First-principles data

Q: What does transition-state theory on optB88-vdW//r2SCAN+rVV10 give for (cyclopentadienyl)tris(dimethylamido)hafnium adsorbed on clean TiN(100) (in-plane cell area 1.16 nm²) (remark: not checked against measurements; crowded by its periodic images)?
A: The Arrhenius activation energy for molecular desorption (250 °C) is 1.83 eV, the log10 of the molecular desorption rate constant in s⁻¹ at 150 °C is 1.4, the log10 of the molecular desorption rate constant in s⁻¹ at 250 °C is 5.5, the log10 of the molecular desorption rate constant in s⁻¹ at 350 °C is 8.4 and the log10 of the molecular desorption rate constant in s⁻¹ at 450 °C is 10.4.

Q: What does transition-state theory on HSE06-D3(BJ)//r2SCAN+rVV10 give for HfCl4 adsorbed on (101) surface of α-cristobalite SiO2 with 4.9 single Si-OH groups per nm² (in-plane cell area 1.63 nm²) (remark: not checked against measurements)?
A: The Arrhenius activation energy for molecular desorption (250 °C) is 1.13 eV, the log10 of the molecular desorption rate constant in s⁻¹ at 150 °C is 4.4, the log10 of the molecular desorption rate constant in s⁻¹ at 250 °C is 7.0, the log10 of the molecular desorption rate constant in s⁻¹ at 350 °C is 8.7 and the log10 of the molecular desorption rate constant in s⁻¹ at 450 °C is 10.0.

Q: What does transition-state theory on optB88-vdW//r2SCAN+rVV10 give for (cyclopentadienyl)trimethoxohafnium adsorbed on a full inhibitor layer of acetylacetone (enol) (bound by Hacac → C5H7O2* + ½ H2; 2.7 per nm²), less one molecule per cell, on clean tungsten (110) surface (in-plane cell area 1.48 nm²) (remark: not checked against measurements; with estimated vibrations)?
A: The Arrhenius activation energy for molecular desorption (250 °C) is 2.01 eV, the log10 of the molecular desorption rate constant in s⁻¹ at 150 °C is 0.4, the log10 of the molecular desorption rate constant in s⁻¹ at 250 °C is 5.0 and the log10 of the molecular desorption rate constant in s⁻¹ at 350 °C is 8.1.

Task: estimate the transition-state theory on HSE06-D3(BJ)//r2SCAN+rVV10 result for tetrakis(dimethylamido)hafnium adsorbed on a full inhibitor layer of benzotriazole (bound by benzotriazole + NH2* → C6H4N3* + NH3; 3.4 per nm²), less one molecule per cell, on NH2/NH-terminated amorphous Si3N4 (4.3 NH2/nm², 4.3 NH/nm²) (in-plane cell area 1.16 nm²) (remark: not checked against measurements; one patch of a glass that a learned potential made; the slab has a lower form; with estimated vibrations).
Answer: Arrhenius activation energy for molecular desorption (250 °C) 0.98 eV, log10 of the molecular desorption rate constant in s⁻¹ at 150 °C 7.4, log10 of the molecular desorption rate constant in s⁻¹ at 250 °C 9.6 and log10 of the molecular desorption rate constant in s⁻¹ at 350 °C 11.1

Q: What does transition-state theory on optB88-vdW//r2SCAN+rVV10 give for HfCl4 adsorbed on a full inhibitor layer of 2,2,6,6-tetramethyl-3,5-heptanedione (enol) (bound by Hthd → C11H19O2* + ½ H2; 1.9 per nm²), less one molecule per cell, on clean ruthenium (0001) surface (in-plane cell area 1.57 nm²) (remark: not checked against measurements; with estimated vibrations)?
A: The Arrhenius activation energy for molecular desorption (250 °C) is 2.55 eV, the log10 of the molecular desorption rate constant in s⁻¹ at 150 °C is -12.8, the log10 of the molecular desorption rate constant in s⁻¹ at 250 °C is -7.0 and the log10 of the molecular desorption rate constant in s⁻¹ at 350 °C is -3.0.

Q: What does transition-state theory on optB88-vdW//r2SCAN+rVV10 give for dichlorobis(cyclopentadienyl)hafnium adsorbed on amorphous TiO2 surface with an OH density of 4.1 nm⁻² (in-plane cell area 1.46 nm²) (remark: not checked against measurements; one patch of a glass that a learned potential made)?
A: The Arrhenius activation energy for molecular desorption (250 °C) is 1.36 eV, the log10 of the molecular desorption rate constant in s⁻¹ at 150 °C is 2.7, the log10 of the molecular desorption rate constant in s⁻¹ at 250 °C is 5.8, the log10 of the molecular desorption rate constant in s⁻¹ at 350 °C is 7.9 and the log10 of the molecular desorption rate constant in s⁻¹ at 450 °C is 9.4.

Q: What does transition-state theory on rev-vdW-DF2//r2SCAN+rVV10 give for bis(tert-butylimido)bis(dimethylamido)molybdenum adsorbed on a full inhibitor layer of acetic acid (bound by AcOH → C2H3O* + O* + ½ H2; 3.9 per nm²) on bare Mo(110) (1.54 nm² cell) (remark: not checked against measurements; with estimated vibrations)?
A: The Arrhenius activation energy for molecular desorption (250 °C) is 0.71 eV, the log10 of the molecular desorption rate constant in s⁻¹ at 150 °C is 11.2 and the log10 of the molecular desorption rate constant in s⁻¹ at 250 °C is 12.8.

Q: What does transition-state theory on optB88-vdW//r2SCAN+rVV10 give for tricarbonyl(trimethylenemethane)ruthenium adsorbed on a full inhibitor layer of pivalic acid (bound by tBuCOOH → C5H9O2* + ½ H2; 3.4 per nm²), less one molecule per cell, on clean copper (111) surface (in-plane cell area 1.48 nm²) (remark: not checked against measurements; the inhibitors move aside, over an unknown barrier; with estimated vibrations)?
A: The Arrhenius activation energy for molecular desorption (250 °C) is 0.51 eV, the log10 of the molecular desorption rate constant in s⁻¹ at 150 °C is 11.5 and the log10 of the molecular desorption rate constant in s⁻¹ at 250 °C is 12.7.